tetragonal TiBaO3 (P4mm), P at the O position (PO), 1b site, 2-fold coordinated by Ti, average neighbour distance 2.05 Å, at the chemical potentials giving the lowest formation energy, μ_P = -0.37 eV and μ_O = -4.17 eV referenced to the elements by r²SCAN with HSE06 band edges (remark: the perfect host is probably unstable at 0 K; not checked against measurements) → defect formation energy ΔH_D,q (q = +4, E_F = E_V) -5.53 eV, defect formation energy ΔH_D,q (q = +3, E_F = E_V) -3.92 eV, defect formation energy ΔH_D,q (q = +2, E_F = E_V) -1.01 eV, defect formation energy ΔH_D,q (q = +1, E_F = E_V) 1.31 eV, defect formation energy ΔH_D,q (q = 0, E_F = E_V) 3.77 eV, defect formation energy ΔH_D,q (q = -1, E_F = E_V) 6.01 eV
N vacancy near the heterointerface of Al0.25Ga0.75N grown pseudomorphically on GaN(0001), 4.1 Å into the Al0.25Ga0.75N from interface 2, the N face, (000-1), of GaN against Al0.25Ga0.75N, at a site bonded to 1 Al + 3 Ga by HISS (remark: one site in one model; the same calculation in HSE06 missed its lab check) → spacing of the (q/q−1) and (q+1/q) charge transition levels, U_eff = ε(q/q−1) − ε(q+1/q), at q = +2 -0.05 eV, spacing of the (q/q−1) and (q+1/q) charge transition levels, U_eff = ε(q/q−1) − ε(q+1/q), at q = +1 2.77 eV, spacing of the (q/q−1) and (q+1/q) charge transition levels, U_eff = ε(q/q−1) − ε(q+1/q), at q = 0 0.19 eV
thermal ALD of Mo on Mo(321) from Mo(N(CH3)2)4, then N2H4, doses: 10 Pa for 2 s then 100 Pa for 10 s, with 5 s purges by a mean-field microkinetic model on rev-vdW-DF2 (worse than guessing on published processes) (remark: this model missed its lab check; every site acts as a step edge in the model; the model has no sink for the precursor's carbon, so any that stays limits growth; saturation is unsure, as dense layers rebuild the surface; no growth of Mo, with solid MoC favoured; that may be false, as this functional puts deposition too far uphill) → net Mo gain per ALD cycle at a substrate temperature of 300 °C 0.090 atoms/nm², net Mo gain per ALD cycle at a substrate temperature of 400 °C 0.088 atoms/nm²
F/Al(110) with 2.2 F atoms nm⁻² adsorbed on the originally clean surface, removal of one surface atom as AlF(g), 0.90 nm² surface cell by rev-vdW-DF2//r²SCAN+rVV10 (remark: not checked against measurements; an upper bound) → ΔE_rem (minimum over sites found, any ligands supplied by the surface) 1.79 eV
isolated Cu⁰–Pt⁰ atom pair, lowest electronic state found, unrestricted calculation by scalar-relativistic r²SCAN → spin-squared expectation value ⟨S²⟩ at 0.35 Å 0.75, spin-squared expectation value ⟨S²⟩ at 0.4 Å 0.75, spin-squared expectation value ⟨S²⟩ at 0.45 Å 0.76, spin-squared expectation value ⟨S²⟩ at 0.5 Å 0.76, spin-squared expectation value ⟨S²⟩ at 0.6 Å 0.76, spin-squared expectation value ⟨S²⟩ at 0.7 Å 0.76
low-density a-InGaZnO4 (ρ = 5.24 g/cm³), O atom (neighbours Ga at 1.84 Å (which has 4 O), Zn at 1.85 Å (3 O), Zn at 1.90 Å (3 O); 2.82 Å from the defect) at an O vacancy (charge 0; the missing O was bonded to 1 In and 3 Zn; nearest metals Zn at 1.8 Å, In at 1.9 Å, Zn at 2.3 Å and Zn at 2.7 Å) by r²SCAN ΔSCF (remark: not checked against measurements; a learned potential made the glass) → O 1s chemical shift in binding energy, referenced to the average of all O sites in the defect-free film 0.40 eV
reaction Pt(CH3)3Cp(g) + 2 H2(g) → Pt(s) + CpH(g) + 3 CH4(g) by r²SCAN+rVV10//rev-vdW-DF2 (remark: this method missed its lab check, putting depositions too far uphill) → E_elec(products) − E_elec(reactants) -3.51 eV, ΔG_rxn (200 °C, each gas at 1 bar) -3.89 eV, ΔG_rxn (300 °C, each gas at 1 bar) -4.01 eV, ΔG_rxn (400 °C, each gas at 1 bar) -4.12 eV
a-InGaZnO (In:Ga:Zn = 1:3:6), O atom (bonded to 1 Ga and 2 Zn at 1.79 to 1.97 Å) (the higher in coupling of 2 such), pristine structure from quench run 2 by r²SCAN with semicore states (remark: such values missed their lab check; a learned potential made the glass) → ¹⁷O C_Q 4.69 MHz
amorphous Si3N4, surface groups: 4.3 NH2/nm² + 4.3 NH/nm², reaction OctSH → C8H17S* + H* (by S-H scission, opening one of the surface's Si-N bonds; OctSH = 1-octanethiol), 2.33 nm² supercell by rev-vdW-DF2//r²SCAN+rVV10 (remark: r2SCAN+rVV10 missed its lab check on barriers; its edge-sharing tetrahedra may be unusually reactive; one patch of a glass that a learned potential made; the slab has a lower form) → E_a from the adsorbed state 0.95 eV, transition-state energy referenced to the reactants at infinite separation -0.01 eV
hydroxylated m-ZrO2(-111) with 4.5 bridging OH/nm², Hf(NO3)4 adsorbed, 1.33 nm² supercell by rev-vdW-DF2//r²SCAN+rVV10 (remark: not checked against measurements; includes a rearrangement of the surface; the adsorbed molecule has a nearly broken bond) → E_ads of the molecule (negative = bound) -3.12 eV
Si(GeH3)(OH)2-GeH3 cluster model of SiGe at the first transition state of silicon–germanium bond scission by HF2⁻ in water, no further explicit waters, etchant at 1 mol/L, associative path; at this point: Si-F forms by ωB97M-V/SMD//B3LYP-D4 → Wiberg index of the scissile Si–Ge bond to the leaving group 0.90, intrinsic atomic orbital (IAO) charge on the Si center 1.20 e, IAO charge on the leaving Ge 0.15 e, Wiberg bond order (WBO) of the forming silicon–fluorine bond 0.19
4H-SiC, B at the C position (BC), 4H polytype, charge +1, spin 1, on the quasi-cubic site of C, about Cs symmetry, nucleus: Si with 4 C at 1.88 to 1.90 Å, 3.21 Å from the atom with the most spin by HSE06 (remark: the ground state is unsure; the isotropic part lacks core polarization) → Fermi-contact hyperfine coupling a for silicon-29 6.19 MHz, axial component b of the ²⁹Si hyperfine tensor (A∥ = a + 2b) 0.64 MHz
amorphous Al2O3 with 7.2 OH/nm², WCl5 adsorbed on a full inhibitor layer of acetic acid (bound by AcOH + OH* → C2H3O2* + H2O; 5.4 per nm²), surface cell area 1.11 nm², p = 10 Pa by transition-state theory on rev-vdW-DF2//r²SCAN+rVV10 (remark: not checked against measurements; one patch of a glass that a learned potential made; the reference layer relaxed to a lower form; the slab has a lower form; with estimated vibrations) → lg θ_eq for molecular adsorption at 400 °C, with no reactions considered -7.1
amorphous In-Ga oxide (In:Ga = 3:1), In atom (neighbours O at 2.06, 2.08, 2.08 and 2.17 Å; nearest metal Ga at 3.15 Å; 2.14 Å from the defect) with the most spin in its sphere at an O vacancy (charge +1; the missing O was bonded to 3 In; nearest metals In at 2.1 Å, In at 2.3 Å, In at 2.4 Å, In at 2.8 Å and Ga at 3.7 Å) by HSE06 on r²SCAN geometries (remark: a learned potential made the glass; it may ionize in a larger cell; this form is never the stable one in HSE06) → spin-up minus spin-down s-electron count in the atomic PAW sphere 0.047 electrons, p-projected spin density integrated over the atomic PAW sphere 0.032 electrons, spin-up minus spin-down d occupation in the atom's PAW sphere 0.012 electrons
one Ag atom filling a single Si vacancy 2.5 Å beneath the Ni/Si-terminated (111) facet of NiSi, axis convention b < a < c by BEEF-vdW on rescaled rev-vdW-DF2 geometries (remark: the same calculation in rev-vdW-DF2 missed its lab check on pure metals) → E_f(Ag_Si) with respect to solid Ag and Si 1.84 eV, ΔE_seg (this site minus the equivalent site at 4.9 Å depth) 0.00 eV
Al0.25Ga0.75N with SiO2 films on its polar faces, O atom (bonded to 2 Si at 1.65 Å with an angle of 141°; 6.2 Å into the amorphous SiO2 from the interface at the metal face (0001) of Al0.25Ga0.75N) in a stack by HSE06 ΔSCF (remark: atoms' shifts narrowly missed their lab check; one small model of the interface) → O 1s core-level shift with respect to the mean binding energy in the a-SiO2 interior 0.20 eV
the aqueous cleavage of the Si-O bond of Si(OSiH3)2(CH3)-OSiH3 (a cluster model of a low-k organosilicate) by acetic acid, 3 further explicit waters, etchant at 1 mol/L, direct path with no adduct by ωB97M-V/SMD//B3LYP-D4 (remark: this method missed its lab check) → largest free energy barrier at 25 °C measured from the reactants or any preceding minimum 95.0 kJ/mol, log₁₀(k_TST/s⁻¹) per bond (25 °C, [etchant] = 1 M) -3.9, log_10 of the per-bond second-order Eyring rate constant (M⁻¹ s⁻¹) at 25 °C in the dilute limit -3.9
metal-insulator-metal stack (amorphous HfO2, TiN(001) electrodes, O excess of 5.2 atoms/nm²), O atom (bonded to 3 Hf at 2.03 to 2.16 Å; 2.2 Å from the defect's centre; 4.1 Å into the amorphous HfO2 from the electrode's outer plane) at an O vacancy (4.2 Å into the amorphous HfO2 from the electrode's outer plane) in a stack by PBEsol ΔSCF on r²SCAN geometries (remark: atoms' shifts narrowly missed their lab check; one small model of the interface; the stack has a lower, rebuilt form; includes a wider rearrangement of the stack; the oxide's binding energies are probably too high) → BE(O 1s) from the Fermi level after calibration against a single measured line 530.63 eV
atomic oxygen adsorbed on ruthenium (0001) with oxygen preadsorbed at 10.1 atoms/nm², surface cell area 1.59 nm² by optB88-vdW//rev-vdW-DF2 (remark: the same calculation in rev-vdW-DF2 missed its lab check on clean surfaces) → formation energy (reference species: H2O(g), H2(g)) 0.13 eV
the reaction SiHBr3* → SiBr3* + H* on Si-terminated tetragonal MoSi2(112) by harmonic transition-state theory on RPBE//rev-vdW-DF2 (remark: the reactant is unbound in this method, so this means little) → log10(k_f/s⁻¹) at 200 °C 7.1, log10(k_f/s⁻¹) at 300 °C 8.0, log10(k_f/s⁻¹) at 400 °C 8.7
solid Sn(Me)3(OH), chain structure, space group P21, an ordered model of a disordered crystal by PBE0-D4//rev-vdW-DF2 (remark: the same calculation in rev-vdW-DF2 missed its lab check on differences between like compounds; melting and decomposition are ignored; this method overstates metal-organics' vapor pressures, on average over tenfold) → base-10 logarithm of the vapor pressure in Pa at 0 °C 0.1, base-10 logarithm of the vapor pressure in Pa at 25 °C 1.5, base-10 logarithm of the vapor pressure in Pa at 50 °C 2.6, base-10 logarithm of the vapor pressure in Pa at 100 °C 4.4, sublimation temperature at 1 Torr vapor pressure 312 K
gas-phase ligand exchange between Si(CH3)4 and AlCl3 to form SiCl(CH3)3 and Al(CH3)Cl2 by ωB97X-D3(BJ) → change in entropy from reactants to products at 298 K and 1 bar 31.0 J/(mol K), change in zero-point energy on reaction -2.2 kJ/mol
single Sb dopant replacing a host atom 4.4 Å under the W(110) surface by rev-vdW-DF2 (remark: this method missed its lab check on pure metals) → substitutional impurity formation energy (μ_Sb set by gaseous SbH3 minus 3/2 H2, μ_W by bulk solid W) 0.69 eV
amorphous SiO2 with 4.1 OH/nm², reaction O-H* + Ta(NMe2)5 → O-Ta(NMe2)4* + HNMe2 (Ta(NMe2)5 = pentakis(dimethylamido)tantalum) at a full inhibitor layer of bis(dimethylamino)dimethylsilane (bound by SiMe2(NMe2)2 + H* → SiC4H12N* + C2H7N; 2.1 per nm²), less one molecule per cell,, surface cell area 1.45 nm², p = 10 Pa by transition-state theory on optB88-vdW//r²SCAN+rVV10 (remark: not checked against measurements; one patch of a glass that a learned potential made; the reference layer relaxed to a lower form; the slab has a lower form; with estimated vibrations) → Arrhenius activation energy E_a with the adsorbed state as initial state, T = 250 °C 0.38 eV, log10 of the first-order rate constant for reaction of the adsorbed species, in s⁻¹, at 250 °C 10.7, log10 of the backward rate constant (s⁻¹) at 250 °C 11.9, log10 of the reactive sticking coefficient at 250 °C 0.0